First-principles data

compound  system  method  remark  result
W on Ga's site near the interface of amorphous SiO2 on amorphous InGaZnO4 (model 2)  1.8 Å into the amorphous InGaZnO4 from interface 1  HISS  one site in one model; shallow levels aren't counted; includes a wider rearrangement of the stack  stable charge across the gap of amorphous InGaZnO4 3 e
β-Si$_3$N$_4$  substitutional Ti on the Si site neighboring a Si antisite on the N site, charge 0, spin 1/2, on the N site with 3 Si at a mean 1.73 Å, about Cs symmetry, nucleus: Ti with 4 N at 2.15 to 2.52 Å and 1 Si at 2.32 Å, part of the defect and with the most spin  HSE  -  net spin on the atom (in its Voronoi cell) 0.871 electrons; net s spin on the atom (in its PAW sphere) 0.005 electrons; net p spin on the atom (in its PAW sphere) 0.006 electrons; net d spin on the atom (in its PAW sphere) 0.776 electrons
wurtzite GaN  substitutional Fe on the Ga site neighboring substitutional B on the Ga site, net spin 4 μB at charge +1 and 5 μB at charge 0  HISS  may be a broken-symmetry spin state; the carrier changes its orbital on the way; from an extrapolated curve; such barriers missed their lab check, and real ones can be far lower  classical capture barrier from the configuration-coordinate curves (hole capture at charge 0) 0.24 eV; Marcus capture barrier (hole capture at charge 0) 0.07 eV
bare Pd(111)  ordered monolayer of the amine C4H11N (R-NH2 → RNH2*, R = butyl), 5.09 molecules per nm², 1 per cell  optB88-vdW on rev-vdW-DF2 geometries  this kind of calculation missed its lab check; r2SCAN+rVV10's magnetism here may be an artefact; such changes were mostly too negative; noisy by about 0.05 eV  change in work function on coating -3.17 eV
amorphous In-Ga-Zn oxide (In:Ga:Zn = 2:3:1)  O atom (bonded to 2 Ga and 1 Zn; 3.00 Å from the defect) at interstitial H (charge -1; as H on metal; nearest metals Zn at 1.7 Å, Ga at 2.0 Å, In at 2.2 Å, In at 2.3 Å and Zn at 2.9 Å)  HSE06 on r²SCAN geometries  such values missed their lab check; a learned potential made the glass; usually not the lowest form at this charge  quadrupole coupling C_Q of ¹⁷O 5.06 MHz
shorted Rh(110)/t-ZrO$_2$(100) (P42/nmc)/Rh(110) capacitor  8 cation planes thick, clamped to the polar phase's lattice, pseudocubic indices, fourfold axis in the plane along the polar phase's long axis, fcc Rh strained to fit the film, abrupt single-domain model  RPBE on r²SCAN+rVV10 geometries  not checked against measurements  energy relative to the same capacitor with a polar film 26 meV per formula unit; part of the energy relative to the polar capacitor that comes from the two interfaces and the field -0.16 J/m²
bare Si0.5Ge0.5(100), with buckled dimers (p(2×2))  etch step (*Ge)2(*SiCl)GeCl → (*Ge)2GeCl2 + *Si (Cl moving from its neighbour; once the site has reacted with 1 Cl2), 1.22 nm² cell  r²SCAN+rVV10  its k-points omit Γ, so the gap may be too wide; one random arrangement of the alloy  highest occupied level of the slab (before the step, relative to vacuum) -5.67 eV; lowest unoccupied level of the slab (before the step, relative to vacuum) -5.00 eV
clean Cu(100) surface after uptake of 15.8 S atoms/nm²  reaction S(g) → S(surface), 1.01 nm² cell  r²SCAN+rVV10  this method missed its lab check; a rebuilt layer, which a real surface needn't reach  mean reaction energy (from zero up to this coverage) -4.15 eV
the reactant complex of the gas-phase silylation NiCl2 + SiH2Cl2 → Ni(SiHCl2)Cl + HCl  triplet  r²SCAN-D4//ωB97X-D3(BJ)  not checked against measurements  enthalpy at 298 K relative to the separated reactants -38.4 kJ/mol
a-Si$_2$N$_2$O with coverages of 1.7 nm⁻² for NH$_2$, 3.4 nm⁻² for OH and 3.4 nm⁻² for NH  etch step (*NH)2(*O)Si(OH) + HF(g) → (*NH)2SiF(OH) + *OH (HF breaking the Si-O back bond, with a neighbouring group of the surface as the proton's relay), at the Si that starts bonded to O at 1.62, O at 1.66, N at 1.70 and N at 1.73 Å, whose 1.66 Å bond breaks, 1.18 nm² cell  r²SCAN+rVV10  one patch of a glass that a learned potential made; one site of one small amorphous model; the saddle covers only a later part of the step; the surface is metastable, as it has a lower form  zero-point correction to the activation barrier (from the adsorbed state) -0.08 eV
Ruddlesden–Popper (RP) compound Ba$_3$Sn$_2$O$_7$  stress-free, space group I4/mmm, the ideal Ruddlesden-Popper cell's axes a ≤ b  LDA  the same calculation in r2SCAN+rVV10 missed its lab check  soft-mode share of the ionic permittivity along a 0.44; soft-mode share of the ionic permittivity along b 0.44
hydroxylated (0001) surface of α-Al$_2$O$_3$ with a bridging OH density of 15.3 nm⁻²  C atom (in C4H13AlN; bonded to 3 H and N; one of 2 alike) of the adsorbed product of the step O-H* + AlH3(NEtMe2) → O-AlH2(NEtMe2)* + H2, coverage 0.73 per nm²  r²SCAN ΔSCF on r²SCAN+rVV10 geometries  its lab check passed, but had no case like this; the product may have lower forms  core-level C 1s binding energy (from the vacuum level of the adsorbate-free surface, calibrated to one measured line) 290.18 eV
hydroxylated ($\bar{1}$11) surface of monoclinic HfO$_2$ with 2.3 terminal and 2.3 bridging OH groups per nm²  Cr atom (in C5CrO5; bonded to 5 C, and to O of the surface) of the adsorbed product of the step Cr(CO)6 → Cr(CO)5* + CO, coverage 0.76 per nm²  HSE06 ΔSCF on r²SCAN+rVV10 geometries  its lab check passed, but had no case like this; its calibration, in a metal, may not carry over; the product may have lower forms; less sure for a transition metal in a compound  core-level Cr 2p3/2 binding energy (from the vacuum level of the adsorbate-free surface, calibrated to one measured line) 580.41 eV
reaction Ru(CH2CHCHCH2)(PhEt)* → Ru(PhEt)* + CH2CHCHCH2* on Ru(10-15) precovered with 5.9 O per nm²  1.69 nm² cell, PhEt: ethylbenzene  RPBE//rev-vdW-DF2  the layer rearranges into a higher form than its reference, and a lower one may exist; the search may have missed a lower arrangement of the layer  activation barrier from the adsorbed reactant 0.15 eV; energy of the transition state relative to the gas-phase reactant 0.11 eV
amorphous oxide with a metal composition of In:Ga:Zn = 2:1:3  In atom (bonded to 6 O at 2.14 to 2.28 Å), defect-free, quenched sample 6  r²SCAN  such values missed their lab check, which had only other elements; a learned potential made the glass  quadrupole coupling C_Q of ¹¹⁵In -107 MHz; field-gradient asymmetry η 0.68
TiSi$_2$O$_6$ glass  reaction Si-O + H2O → Si-OH + H-O of one molecule with one Si-O bond, mean over 3 typical bonds  rev-vdW-DF2 on r²SCAN+rVV10 geometries  barely checked against measurements; a learned potential made the glass; probably about 0.2 eV too low, to judge by coupled cluster on molecules; the search is unsure in glasses with a metal; at some sites the attacked bond doesn't fully break; at some sites a higher saddle may lie on the way  transition-state energy (relative to the free gas and the empty glass) 1.08 eV